Computed values

With r²SCAN+SOC, we obtain for the (010) surface of Au4Al (space group Cmmm) (4.9 Å film) (remark: doubtful) a work function of 4.80 eV.